Formula	System	Method	Theoretical energy gap [eV]
Sn2Cd2P2IBr	sheet	HSE06+D3(BJ)	1.52